Relaxed structures from a DFT study of As on Ga's site next to C on As's site in GaAs (F-43m)

They can include metastable forms and reference structures, such as a clean host or a free molecule. Learned potentials proposed many of the starting structures, and made any amorphous part.

A periodic cell (As128CGa127, charge +1), relaxed in DD-r2SCAN (8.6% exact exchange):
256
Lattice="-11.3151 11.3151 11.3151 11.3151 -11.3151 11.3151 11.3151 11.3151 -11.3151" pbc="T T T"
As 9.893 9.895 -7.065
Ga 14.134 8.487 -5.658
Ga 8.486 14.135 -5.658
Ga 8.475 8.477 -5.648
Ga 11.304 11.305 -5.643
As 9.897 7.068 -4.24
As 15.555 7.071 -4.248
As 7.066 9.899 -4.24
As 12.727 9.899 -4.237
As 9.898 12.728 -4.237
As 7.069 15.556 -4.248
Ga 14.153 5.644 -2.83
Ga 8.48 5.652 -2.825
Ga 5.65 8.481 -2.825
Ga 11.313 8.48 -2.822
Ga 8.478 11.314 -2.822
Ga 5.643 14.154 -2.83
As 7.076 1.413 -1.416
As 12.727 1.415 -1.416
As 4.205 4.207 -1.417
As 9.9 4.242 -1.414
As 15.578 4.218 -1.42
As 7.056 7.057 -1.412
As 12.736 7.062 -1.415
As 4.241 9.901 -1.414
As 9.897 9.898 -1.411
As 7.061 12.737 -1.415
As 4.216 15.579 -1.42
Ga 19.764 2.827 -0.058
Ga 2.826 19.765 -0.058
Ga 11.314 0.003 0.004
Ga 16.976 0.004 0.005
Ga 2.802 2.804 0.045
Ga 8.489 2.829 0.004
Ga 14.141 2.828 -0.001
Ga 5.637 5.638 0.008
Ga 16.973 5.649 -0.006
Ga 11.313 5.657 0.002
Ga 2.828 8.491 0.004
Ga 8.477 8.478 0.003
Ga 14.144 8.482 0
Ga 0.002 11.315 0.004
Ga 5.656 11.315 0.002
Ga 2.827 14.142 -0.001
Ga 8.481 14.145 0
Ga 0.003 16.977 0.005
Ga 5.648 16.974 -0.006
As 7.076 -1.416 1.414
As 12.727 -1.417 1.415
As 4.255 1.409 1.409
As 9.904 1.425 1.426
As 15.554 1.412 1.412
As 21.197 1.351 1.352
As 7.073 4.244 1.418
As 12.728 4.244 1.417
As 18.395 4.228 1.414
As 1.408 4.256 1.409
As 4.243 7.074 1.418
As 9.899 7.072 1.416
As 15.559 7.064 1.416
As 1.424 9.905 1.426
As 7.071 9.9 1.416
As 12.729 9.898 1.413
As 4.243 12.729 1.417
As 9.897 12.73 1.413
As 1.41 15.555 1.412
As 7.063 15.56 1.416
As 4.227 18.396 1.414
As 1.35 21.198 1.351
Ga 19.764 -0.059 2.827
Ga 2.802 0.045 2.804
Ga 8.489 0.004 2.83
Ga 14.141 -0.002 2.828
Ga 0.043 2.804 2.804
Ga 5.665 2.838 2.838
Ga 16.963 2.824 2.825
Ga 2.837 5.666 2.838
Ga 8.488 5.665 2.84
Ga 14.138 5.658 2.833
Ga 0.003 8.491 2.83
Ga 5.663 8.489 2.84
Ga 11.308 8.492 2.832
Ga 8.491 11.309 2.832
Ga -0.003 14.142 2.828
Ga 5.657 14.139 2.833
Ga 2.823 16.964 2.825
Ga -0.06 19.765 2.827
Ga 11.313 2.85 2.85
Ga 2.848 11.314 2.85
As 4.205 -1.418 4.207
As 9.9 -1.414 4.243
As 15.578 -1.42 4.218
As 7.073 1.418 4.245
As 12.728 1.416 4.245
As 18.395 1.414 4.228
As -1.419 4.207 4.207
As 4.245 4.246 4.247
As 15.556 4.242 4.243
As 1.417 7.074 4.245
As 12.72 7.075 4.248
As -1.416 9.901 4.243
As 1.415 12.729 4.245
As 7.074 12.721 4.248
As -1.421 15.579 4.218
As 4.241 15.557 4.242
As 1.413 18.396 4.228
As 1.407 1.409 4.256
As 9.904 4.278 4.278
As 7.078 7.079 4.256
As 4.277 9.906 4.278
As 9.899 9.9 4.254
Ga 14.153 -2.831 5.644
Ga 5.637 0.007 5.639
Ga 16.973 -0.007 5.649
Ga 0.006 5.638 5.639
Ga -2.832 14.154 5.644
Ga -0.008 16.974 5.649
Ga 8.48 -2.826 5.652
Ga 11.313 0.002 5.658
Ga 2.837 2.838 5.666
Ga 8.488 2.84 5.665
Ga 14.138 2.833 5.658
Ga 5.663 5.664 5.665
Ga 11.31 5.715 5.716
Ga 16.967 5.656 5.656
Ga -2.827 8.481 5.652
Ga 2.838 8.489 5.665
Ga 8.488 8.489 5.685
Ga 14.105 8.48 5.688
Ga 0 11.315 5.658
Ga 5.714 11.311 5.716
Ga 2.831 14.139 5.658
Ga 8.479 14.106 5.688
Ga 5.655 16.968 5.656
As 9.897 -4.24 7.068
As 15.555 -4.249 7.071
As 7.055 -1.413 7.057
As 12.736 -1.416 7.062
As 4.243 1.418 7.075
As 9.899 1.415 7.072
As 15.559 1.416 7.064
As 1.417 4.244 7.075
As 12.72 4.248 7.076
As 7.078 4.255 7.08
As -1.414 7.057 7.057
As 4.254 7.079 7.08
As 15.55 7.073 7.073
As -4.241 9.899 7.068
As 1.414 9.9 7.072
As 12.655 9.879 7.12
As -1.417 12.737 7.062
As 4.246 12.721 7.076
As 9.878 12.656 7.12
As -4.25 15.556 7.071
As 1.414 15.56 7.064
As 7.072 15.551 7.073
As 9.912 7.162 7.162
As 7.161 9.913 7.162
Ga 14.134 -5.658 8.487
Ga 8.476 -5.648 8.477
Ga 5.65 -2.826 8.482
Ga 11.313 -2.823 8.48
Ga 2.828 0.004 8.491
Ga 8.477 0.002 8.479
Ga 14.144 -0.001 8.482
Ga 0.003 2.829 8.491
Ga 5.663 2.84 8.49
Ga 11.308 2.831 8.493
Ga -2.827 5.652 8.482
Ga 2.838 5.665 8.49
Ga 8.487 5.685 8.489
Ga 14.105 5.688 8.481
Ga -5.649 8.477 8.477
Ga 0.001 8.478 8.479
Ga 5.684 8.489 8.489
Ga -2.824 11.314 8.48
Ga 2.83 11.309 8.493
Ga -5.659 14.135 8.487
Ga -0.002 14.145 8.482
Ga 5.687 14.106 8.481
Ga 11.132 8.714 8.714
Ga 8.712 11.133 8.714
As 9.893 -7.065 9.895
As 7.066 -4.24 9.899
As 12.727 -4.238 9.899
As 4.241 -1.414 9.901
As 9.897 -1.412 9.898
As 1.424 1.425 9.905
As 7.071 1.415 9.9
As 12.729 1.413 9.899
As -1.416 4.242 9.901
As 4.277 4.278 9.906
As 9.899 4.253 9.9
As -4.242 7.068 9.899
As 1.414 7.072 9.9
As 12.655 7.12 9.88
As 7.161 7.162 9.913
As -7.066 9.894 9.895
As -1.413 9.898 9.898
As 4.252 9.9 9.9
As 7.119 12.656 9.88
C 9.949 9.95 9.951
Ga 8.713 8.714 11.133
As 11.108 11.109 11.109
Ga 11.304 -5.643 11.306
Ga 8.478 -2.823 11.315
Ga 0.002 0.003 11.315
Ga 5.656 0.002 11.315
Ga 2.848 2.85 11.314
Ga 8.491 2.831 11.31
Ga 0 5.657 11.315
Ga 5.714 5.715 11.312
Ga -2.824 8.48 11.315
Ga 2.83 8.492 11.31
Ga -5.645 11.305 11.306
As 9.898 -4.238 12.729
As 7.061 -1.416 12.737
As 4.243 1.416 12.729
As 9.897 1.413 12.73
As 1.415 4.244 12.729
As 7.074 4.248 12.721
As -1.417 7.062 12.737
As 4.246 7.075 12.721
As 9.878 7.12 12.656
As 7.118 9.879 12.656
Ga 8.486 -5.658 14.136
Ga 2.827 -0.002 14.142
Ga 8.481 -0.001 14.146
Ga -0.003 2.828 14.142
Ga 5.657 2.833 14.14
Ga 2.831 5.658 14.14
Ga 8.479 5.688 14.106
Ga -5.659 8.487 14.136
Ga -0.002 8.482 14.146
Ga 5.687 8.48 14.106
Ga 5.643 -2.831 14.154
Ga -2.832 5.644 14.155
As 7.069 -4.249 15.557
As 4.216 -1.42 15.579
As 1.41 1.412 15.555
As 7.063 1.416 15.56
As -1.421 4.218 15.579
As 4.241 4.242 15.558
As -4.25 7.071 15.557
As 1.414 7.064 15.56
As 7.072 7.073 15.552
Ga 0.003 0.004 16.978
Ga 5.648 -0.007 16.975
Ga 2.823 2.824 16.965
Ga -0.008 5.649 16.975
Ga 5.655 5.656 16.969
As 4.227 1.414 18.397
As 1.413 4.228 18.397
Ga 2.826 -0.059 19.765
Ga -0.06 2.827 19.765
As 1.35 1.351 21.198

A periodic cell (As128CGa127, net moment 1 μB), relaxed in DD-r2SCAN (8.6% exact exchange):
256
Lattice="-11.3151 11.3151 11.3151 11.3151 -11.3151 11.3151 11.3151 11.3151 -11.3151" pbc="T T T"
Ga 11.301 8.511 -8.51
Ga 8.51 11.301 -8.51
As 7.073 7.073 -7.073
As 12.731 7.092 -7.092
As 9.907 9.908 -7.071
As 7.092 12.732 -7.092
Ga 5.656 5.657 -5.656
Ga 11.313 5.668 -5.668
Ga 8.486 8.486 -5.658
Ga 5.668 11.314 -5.668
As 7.067 4.241 -4.241
As 12.728 4.25 -4.25
As 4.241 7.067 -4.241
As 9.899 7.073 -4.244
As 7.072 9.899 -4.244
As 4.25 12.729 -4.25
Ga 5.637 2.833 -2.833
Ga 11.314 2.832 -2.831
Ga 16.972 2.83 -2.829
Ga 2.832 5.638 -2.833
Ga 8.48 5.655 -2.828
Ga 14.143 5.659 -2.83
Ga 5.655 8.48 -2.828
Ga 11.313 8.487 -2.828
Ga 2.831 11.314 -2.831
Ga 8.486 11.314 -2.828
Ga 5.659 14.144 -2.83
Ga 2.829 16.973 -2.829
C 1.431 1.431 -1.431
As 7.059 1.415 -1.415
As 12.729 1.414 -1.414
As 18.392 1.418 -1.417
As 4.175 4.175 -1.409
As 9.899 4.243 -1.415
As 15.558 4.245 -1.414
As 7.045 7.045 -1.411
As 1.415 7.059 -1.415
As 12.729 7.073 -1.414
As 4.242 9.9 -1.414
As 9.892 9.892 -1.412
As 1.414 12.729 -1.414
As 7.072 12.73 -1.414
As 4.245 15.558 -1.414
As 1.417 18.393 -1.417
As 0.248 0.249 -0.248
Ga 2.621 2.621 -0.216
Ga 5.642 -0.004 0.005
Ga 11.315 -0.004 0.004
Ga 16.97 0.009 -0.008
Ga 8.48 2.823 -0.006
Ga 14.141 2.835 0.002
Ga -0.005 5.643 0.005
Ga 5.61 5.611 -0.007
Ga 11.313 5.658 0
Ga 2.822 8.481 -0.006
Ga 8.47 8.47 -0.001
Ga -0.004 11.315 0.004
Ga 5.657 11.314 0
Ga 11.311 11.311 0
Ga 2.834 14.142 0.002
Ga 0.008 16.97 -0.008
As 4.182 1.431 1.34
As 1.431 4.183 1.34
As 1.456 -1.391 1.392
As 7.07 -1.412 1.413
As 12.727 -1.423 1.423
As 18.386 -1.407 1.407
As 9.899 1.414 1.413
As 15.557 1.416 1.414
As -1.392 1.457 1.392
As 7.063 4.237 1.406
As 12.731 4.253 1.422
As -1.413 7.071 1.413
As 4.237 7.064 1.406
As 9.898 7.07 1.415
As 1.414 9.9 1.413
As 7.07 9.898 1.415
As -1.423 12.728 1.423
As 4.252 12.731 1.422
As 1.416 15.557 1.414
As -1.408 18.387 1.407
Ga 5.664 -2.828 2.829
Ga 11.316 -2.845 2.845
Ga 16.973 -2.829 2.829
Ga 2.86 0.026 2.825
Ga 8.484 0 2.828
Ga 14.143 -0.001 2.829
Ga 5.616 2.825 2.784
Ga 11.314 2.829 2.827
Ga 16.974 2.832 2.826
Ga 0.026 2.86 2.825
Ga 2.824 5.617 2.784
Ga -2.829 5.664 2.829
Ga 8.479 5.653 2.823
Ga 14.142 5.674 2.843
Ga -0.001 8.484 2.828
Ga 5.653 8.479 2.823
Ga 11.314 8.487 2.831
Ga -2.846 11.317 2.845
Ga 2.829 11.315 2.827
Ga 8.487 11.315 2.831
Ga -0.002 14.143 2.829
Ga 5.673 14.143 2.843
Ga -2.829 16.974 2.829
Ga 2.831 16.974 2.826
As 7.075 -4.245 4.245
As 4.246 -1.414 4.241
As 9.9 -1.417 4.245
As 15.558 -1.416 4.242
As 1.417 1.418 4.238
As 7.047 1.418 4.217
As 12.729 1.415 4.243
As -1.415 4.246 4.241
As 4.238 4.238 4.233
As 9.898 4.244 4.239
As 15.56 4.247 4.244
As 1.418 7.048 4.217
As -4.245 7.076 4.245
As 7.07 7.07 4.24
As -1.417 9.9 4.245
As 4.244 9.898 4.239
As 9.902 9.903 4.245
As 1.414 12.73 4.243
As -1.416 15.559 4.242
As 4.246 15.56 4.245
As 12.725 -4.27 4.27
As 12.733 7.098 4.267
As -4.27 12.726 4.27
As 7.098 12.733 4.267
Ga 8.472 2.828 5.642
Ga 5.654 5.655 5.65
Ga 2.827 8.473 5.641
Ga 5.665 -5.66 5.661
Ga 11.322 -5.704 5.705
Ga 2.831 -2.825 5.656
Ga 8.492 -2.836 5.662
Ga 14.143 -2.835 5.66
Ga 0.008 0.009 5.66
Ga 5.661 0.001 5.656
Ga 11.314 -0.001 5.658
Ga -2.826 2.832 5.656
Ga 2.829 2.83 5.658
Ga 14.145 2.829 5.656
Ga -5.661 5.666 5.661
Ga 0.001 5.662 5.656
Ga 11.316 5.659 5.654
Ga -2.836 8.493 5.662
Ga 8.486 8.487 5.651
Ga -5.705 11.323 5.705
Ga -0.002 11.315 5.658
Ga 5.659 11.316 5.654
Ga 11.31 11.311 5.673
Ga -2.835 14.144 5.66
Ga 2.828 14.146 5.656
As 7.082 -7.077 7.077
As 12.724 -7.14 7.14
As 9.909 -4.251 7.078
As 4.246 -4.244 7.07
As 1.416 -1.414 7.073
As 7.076 -1.417 7.071
As 12.729 -1.416 7.073
As -1.414 1.416 7.073
As 4.245 1.415 7.072
As 9.893 1.416 7.063
As -4.245 4.247 7.07
As 1.414 4.245 7.072
As 7.07 4.245 7.068
As 12.729 4.243 7.07
As -7.078 7.082 7.077
As -1.417 7.076 7.071
As 4.245 7.071 7.069
As 9.9 7.074 7.069
As -4.252 9.909 7.078
As 1.416 9.893 7.063
As 7.074 9.901 7.069
As -7.14 12.724 7.14
As -1.416 12.73 7.072
As 4.243 12.73 7.07
Ga 8.531 -5.698 8.491
Ga 5.673 -2.842 8.488
Ga 11.321 -2.834 8.493
Ga 2.834 -0.002 8.489
Ga 8.488 0 8.486
Ga -0.002 2.835 8.489
Ga 5.659 2.831 8.487
Ga 11.313 2.827 8.481
Ga -2.843 5.674 8.488
Ga 2.83 5.66 8.487
Ga 8.489 5.659 8.484
Ga -5.699 8.531 8.49
Ga -0.001 8.489 8.486
Ga 5.659 8.49 8.484
Ga 11.341 8.49 8.455
Ga -2.835 11.322 8.493
Ga 2.826 11.314 8.481
Ga 8.49 11.341 8.455
Ga 11.531 -8.693 8.694
Ga -8.694 11.531 8.694
As 9.975 -7.132 9.884
As 7.098 -4.267 9.897
As 4.252 -1.422 9.899
As 9.901 -1.415 9.901
As 1.414 1.414 9.901
As 7.072 1.415 9.901
As 9.901 4.242 9.899
As -1.423 4.253 9.899
As 4.25 4.25 9.902
As -4.268 7.098 9.897
As 1.414 7.073 9.901
As 7.092 7.092 9.899
As -1.416 9.902 9.901
As 4.242 9.902 9.899
As 9.923 9.924 9.859
As -7.133 9.975 9.884
Ga 8.489 -8.455 11.289
Ga 5.659 -5.653 11.314
Ga 2.829 -2.826 11.316
Ga 8.487 -2.831 11.316
Ga 5.657 0 11.317
Ga -2.827 2.829 11.316
Ga 2.831 2.832 11.316
Ga 8.486 2.828 11.317
Ga -5.654 5.659 11.314
Ga -0.001 5.658 11.317
Ga 5.668 5.668 11.317
Ga -8.455 8.49 11.289
Ga -2.831 8.487 11.316
Ga 2.828 8.487 11.317
Ga 8.51 8.511 11.329
As 7.074 -7.069 12.73
As 4.244 -4.239 12.732
As 1.414 -1.413 12.731
As 7.07 -1.415 12.732
As -1.414 1.414 12.731
As 4.242 1.415 12.731
As -4.239 4.244 12.732
As 1.414 4.243 12.731
As 7.073 4.244 12.731
As -7.069 7.074 12.73
As -1.415 7.07 12.732
As 4.243 7.073 12.731
Ga 2.822 0.007 14.15
Ga 0.006 2.823 14.15
Ga 5.653 -2.822 14.151
Ga 5.655 2.829 14.15
Ga -2.823 5.653 14.151
Ga 2.828 5.655 14.15
As 4.236 -1.406 15.567
As 1.415 1.415 15.571
As -1.406 4.237 15.567
As 4.241 4.241 15.563
Ga 2.824 -2.784 17.014
Ga -2.784 2.825 17.014
Ga 2.832 2.833 16.993
As 1.431 -1.34 18.448
As -1.34 1.431 18.448

A periodic cell (As128CGa127, charge -1), relaxed in DD-r2SCAN (8.6% exact exchange):
256
Lattice="-11.3151 11.3151 11.3151 11.3151 -11.3151 11.3151 11.3151 11.3151 -11.3151" pbc="T T T"
As 9.891 9.892 -7.086
Ga 5.664 5.665 -5.666
Ga 8.478 8.479 -5.667
Ga 14.126 8.483 -5.677
Ga 11.307 11.308 -5.669
Ga 8.482 14.127 -5.677
As 15.549 7.075 -4.252
As 7.073 15.55 -4.252
As 12.737 4.24 -4.239
As 9.9 7.071 -4.247
As 7.07 9.901 -4.247
As 12.725 9.899 -4.249
As 4.239 12.738 -4.239
As 9.898 12.726 -4.249
Ga 5.658 2.83 -2.831
Ga 16.979 2.821 -2.822
Ga 2.829 5.659 -2.831
Ga 8.49 5.653 -2.83
Ga 14.148 5.656 -2.827
Ga 5.652 8.491 -2.83
Ga 11.312 8.485 -2.832
Ga 8.484 11.313 -2.832
Ga 5.655 14.149 -2.826
As 7.072 1.415 -1.414
As 4.237 4.238 -1.415
As 9.909 4.235 -1.417
As 15.56 4.24 -1.412
As 1.414 7.073 -1.414
As 7.067 7.068 -1.417
As 12.729 7.072 -1.415
As 4.234 9.91 -1.417
As 9.897 9.898 -1.415
As 7.071 12.73 -1.415
As 4.239 15.561 -1.412
Ga 5.656 0.001 0.001
Ga 11.313 0.007 0.004
Ga 2.818 2.819 -0.001
Ga 8.483 2.834 0.002
Ga 14.144 2.823 0.002
Ga 19.795 2.821 -0.007
Ga -0.001 5.657 0.001
Ga 5.653 5.654 0
Ga 11.314 5.657 0.001
Ga 16.968 5.658 0.004
Ga 2.832 8.485 0.002
Ga 8.482 8.484 -0.001
Ga 0.006 11.314 0.004
Ga 5.656 11.316 0.001
Ga 2.822 14.145 0.002
Ga 5.657 16.969 0.004
Ga 2.82 19.796 -0.007
As 7.074 -1.405 1.423
As 12.723 -1.404 1.414
As 4.24 1.413 1.416
As 9.896 1.423 1.418
As 15.56 1.409 1.412
As 21.207 1.404 1.406
As 1.412 4.241 1.416
As 7.069 4.246 1.418
As 12.727 4.242 1.417
As 18.384 4.24 1.412
As -1.406 7.075 1.423
As 4.245 7.07 1.418
As 9.899 7.072 1.416
As 15.552 7.072 1.42
As 1.422 9.898 1.418
As 7.071 9.9 1.416
As -1.406 12.725 1.413
As 4.241 12.728 1.417
As 1.408 15.561 1.412
As 7.071 15.553 1.42
As 4.239 18.385 1.412
As 1.403 21.209 1.406
Ga 11.317 -2.823 2.83
Ga 16.967 -2.808 2.818
Ga 19.788 -0.051 2.776
Ga 2.819 -0.007 2.821
Ga 8.482 0.02 2.846
Ga 14.14 0.004 2.831
Ga -0.008 2.82 2.821
Ga 5.655 2.831 2.835
Ga 11.307 2.837 2.839
Ga 16.97 2.823 2.827
Ga 2.829 5.656 2.835
Ga 8.479 5.665 2.837
Ga 14.133 5.659 2.839
Ga 0.019 8.483 2.846
Ga 5.664 8.481 2.837
Ga 11.317 8.488 2.829
Ga -2.824 11.319 2.83
Ga 2.835 11.308 2.839
Ga 8.487 11.318 2.829
Ga 0.002 14.142 2.831
Ga 5.658 14.134 2.839
Ga -2.81 16.97 2.817
Ga 2.822 16.971 2.828
Ga -0.052 19.789 2.776
As 7.071 -4.242 4.243
As 4.239 -1.418 4.235
As 9.899 -1.408 4.247
As 15.558 -1.404 4.249
As 1.41 1.411 4.238
As 12.725 1.42 4.247
As 18.389 1.387 4.215
As -1.419 4.24 4.235
As 4.245 4.246 4.249
As 15.555 4.242 4.245
As -4.243 7.072 4.243
As -1.409 9.9 4.247
As 9.904 9.905 4.239
As 1.419 12.726 4.247
As -1.406 15.56 4.248
As 4.241 15.556 4.245
As 1.386 18.39 4.215
As 7.074 1.443 4.271
As 9.892 4.252 4.255
As 1.442 7.075 4.271
As 7.072 7.074 4.259
As 12.712 7.07 4.26
As 4.251 9.893 4.255
As 7.069 12.713 4.26
Ga 5.656 -5.658 5.658
Ga 11.315 -5.652 5.657
Ga 8.484 -2.825 5.66
Ga 14.141 -2.823 5.654
Ga 5.652 -0.002 5.65
Ga 11.307 0.013 5.665
Ga 16.968 0.008 5.66
Ga 2.825 2.826 5.654
Ga 14.133 2.837 5.665
Ga 8.473 2.882 5.71
Ga -5.659 5.657 5.658
Ga -0.003 5.654 5.65
Ga 5.653 5.654 5.683
Ga 11.281 5.669 5.691
Ga -2.826 8.486 5.66
Ga 2.881 8.474 5.71
Ga 8.497 8.498 5.669
Ga -5.653 11.318 5.655
Ga 0.011 11.308 5.665
Ga 5.668 11.282 5.692
Ga -2.824 14.143 5.654
Ga 2.836 14.134 5.665
Ga 0.006 16.969 5.659
As 7.071 -7.073 7.073
As 12.731 -7.07 7.069
As 9.897 -4.242 7.075
As 15.557 -4.241 7.069
As 7.07 -1.41 7.072
As 12.725 -1.408 7.073
As 4.243 1.409 7.061
As 9.891 1.429 7.081
As 1.408 4.244 7.062
As 7.084 4.322 7.146
As 12.718 4.252 7.08
As -7.074 7.072 7.073
As -1.411 7.071 7.072
As 4.321 7.085 7.147
As 9.858 7.076 7.114
As -4.243 9.899 7.074
As 1.427 9.892 7.081
As 7.075 9.859 7.114
As -1.409 12.726 7.073
As 4.251 12.718 7.08
As -4.242 15.559 7.069
Ga 11.317 -8.486 8.485
Ga 8.483 -5.656 8.489
Ga 5.653 -2.827 8.482
Ga 11.312 -2.825 8.488
Ga 2.826 0.003 8.481
Ga 8.478 0.01 8.494
Ga 14.126 0.02 8.49
Ga 0.002 2.827 8.481
Ga 5.651 2.84 8.466
Ga 11.263 2.882 8.499
Ga -2.828 5.654 8.482
Ga 2.839 5.652 8.467
Ga 14.135 5.665 8.493
Ga -5.657 8.484 8.489
Ga 0.009 8.479 8.494
Ga 11.303 8.498 8.475
Ga -2.826 11.313 8.487
Ga 2.881 11.263 8.499
Ga 8.497 11.304 8.475
Ga 0.019 14.127 8.49
Ga 8.304 5.912 8.67
Ga 5.912 8.303 8.67
C 7.156 7.154 9.82
As 9.899 -7.072 9.901
As 7.067 -4.24 9.905
As 4.242 -1.411 9.899
As 9.9 -1.41 9.902
As 1.416 1.417 9.9
As 7.071 1.432 9.901
As 12.701 1.443 9.898
As -1.412 4.244 9.899
As 4.242 4.242 9.862
As 9.827 4.322 9.887
As -4.241 7.069 9.904
As 1.431 7.072 9.901
As 12.714 7.074 9.899
As 4.321 9.827 9.888
As -7.074 9.901 9.901
As -1.411 9.901 9.902
As 9.859 9.86 9.898
As 1.442 12.702 9.898
As 7.073 12.715 9.899
As 5.966 5.969 11.003
Ga 8.304 8.305 11.061
Ga 2.829 -2.826 11.314
Ga 8.49 -2.827 11.32
Ga 0 0.001 11.31
Ga 5.664 0.009 11.308
Ga -2.827 2.83 11.314
Ga 2.847 2.848 11.303
Ga 8.505 2.842 11.318
Ga 0.008 5.665 11.308
Ga 11.29 5.654 11.319
Ga -2.828 8.491 11.319
Ga 2.84 8.505 11.32
Ga 5.653 11.291 11.319
Ga 11.281 11.283 11.304
As 1.416 -1.411 12.729
As 7.073 -1.411 12.729
As -1.412 1.417 12.729
As 4.25 1.424 12.721
As 7.108 4.249 12.725
As 1.423 4.251 12.722
As -1.412 7.074 12.729
As 4.244 7.11 12.73
As 9.827 7.086 12.651
As 7.085 9.828 12.652
Ga 8.483 -5.659 14.139
Ga 5.658 -2.826 14.143
Ga 2.835 0.009 14.137
Ga 0.008 2.837 14.137
Ga 5.667 2.852 14.121
Ga -2.827 5.659 14.143
Ga 2.848 5.669 14.124
Ga -5.66 8.484 14.139
As 4.25 4.252 15.549
As 7.071 7.073 15.541
As 4.243 -1.411 15.556
As 1.419 1.42 15.553
As 7.071 1.42 15.552
As -1.412 4.244 15.556
As 1.417 7.073 15.555
Ga 2.828 -2.827 16.97
Ga 0.004 0.005 16.968
Ga -2.828 2.829 16.97
Ga 2.835 2.836 16.964
As 1.418 -1.41 18.383
As -1.411 1.419 18.383
As 4.243 1.417 18.384
Ga 2.828 0.003 19.8
As 1.398 1.399 21.218
